Calculated properties

| formula | symmetry | functional | remark | highest-frequency Γ mode without LO–TO splitting [cm⁻¹] |
|---|---|---|---|---|
| In2S2SeSi | P-1 | r2SCAN+rVV10 | without LO-TO splitting | 549 |